First-principles data

tetragonal Cl7MnRb3 in P4/mbm
functional: r2SCAN+U+rVV10
electron effective mass: 3.30 m_e

ZnMnAl4Se8 in C2
functional: DFT-r2SCAN
electron effective mass: 0.33 m_e

hexagonal Cr3O8Zn2 in P6_3mc
functional: r2SCAN+U
electron effective mass: 4.60 m_e

orthorhombic I7Ta3 in Cmce
functional: r2SCAN+rVV10
electron effective mass: 3.90 m_e

triclinic C16H19IO3S in P-1
functional: r2SCAN+rVV10
electron effective mass: 3.10 m_e

C12H9BrN2O2S in P-1
functional: r2SCAN+rVV10
electron effective mass: 4.30 m_e

tetragonal Al4BaO12Sb2 in I4/m
functional: DFT-r2SCAN
electron effective mass: 0.47 m_e

CuS2Cl6 in P-1
functional: r2SCAN+rVV10
electron effective mass: 6.50 m_e

monoclinic LaNa2ScTe4 in P2/m
functional: r2SCAN+rVV10
electron effective mass: 0.69 m_e

orthorhombic Fr2Pd3Te4 in Fmmm
functional: r2SCAN+rVV10
electron effective mass: 0.71 m_e

monoclinic LaO6SrTi2 in Pc
functional: r2SCAN+U
electron effective mass: 1.10 m_e

orthorhombic Rb2GaB5O10·4H2O in C222_1
functional: DFT-r2SCAN
electron effective mass: 0.58 m_e

orthorhombic KPS4Sr in Pnma
functional: r2SCAN+rVV10
electron effective mass: 1.10 m_e

monoclinic CuLiO6P2 in C2/c
functional: DFT-r2SCAN
electron effective mass: 0.71 m_e

NaBaB5O9 in P21/c
functional: DFT-r2SCAN
electron effective mass: 0.73 m_e

Cs2InTiCl6 in Immm
functional: r2SCAN+U+rVV10
electron effective mass: 7.60 m_e

monoclinic C9H15NO8 in P2_1
functional: r2SCAN+rVV10
electron effective mass: 3.30 m_e

orthorhombic ClO10P3Sr3 in Pnma
functional: DFT-r2SCAN
electron effective mass: 0.48 m_e

Cr2MoO8 in Cmm2
functional: r2SCAN+U+rVV10
electron effective mass: 1.50 m_e

triclinic C18H14N2O2 in P-1
functional: r2SCAN+rVV10
electron effective mass: 7.80 m_e

monoclinic Br5ClNa6 in C2/m
functional: r2SCAN+rVV10
electron effective mass: 0.34 m_e

monoclinic C10H16N2S2 in C2/c
functional: r2SCAN+rVV10
electron effective mass: 4.00 m_e

monoclinic AlBa3P3 in P2_1/c
functional: r2SCAN+rVV10
electron effective mass: 0.80 m_e

GdAuS2 in R-3m
functional: r2SCAN+rVV10
electron effective mass: 0.87 m_e

triclinic BaF7P in P-1
functional: DFT-r2SCAN
electron effective mass: 0.63 m_e

triclinic O6Ti2Zr in P1
functional: DFT-r2SCAN
electron effective mass: 8.70 m_e

ZnGa2SiAs4 in I-42m
functional: DFT-r2SCAN
electron effective mass: 0.15 m_e

rhombohedral Eu2O12S3 in R-3c
functional: DFT-r2SCAN
electron effective mass: 17.00 m_e

monoclinic Cs4Ge8O20U in P2_1/c
functional: r2SCAN+U
electron effective mass: 0.51 m_e

monoclinic Br8Ca2KY in P2/m
functional: r2SCAN+rVV10
electron effective mass: 4.70 m_e

tetragonal ordered Ba0.5Sr0.5H2 in P4/mmm
functional: DFT-r2SCAN
electron effective mass: 0.55 m_e

Rb3CeTb2S6 in C2/m
functional: r2SCAN+rVV10
electron effective mass: 0.69 m_e